At the LDA level, a sheet of ordered Sn0.5Ge0.5Se2 (space group C2/m, no. 12) (1 layer) shows a calculated minimum direct band gap of 0.354 eV.